Computed values

Compound & Symmetry & Functional & Result \\
\hline
Zn3I2Cl4 & No. 115 & r2SCAN+rVV10 & minimum zinc–chlorine bond distance d_min 2.30 Å; minimum zinc–iodine bond distance d_min 2.58 Å \\
AuSbTeO6 & P-31c & r2SCAN & minimum tellurium–oxygen bond distance d_min 1.95 Å; minimum antimony–oxygen bond distance d_min 2.01 Å; minimum gold–oxygen bond distance d_min 2.50 Å \\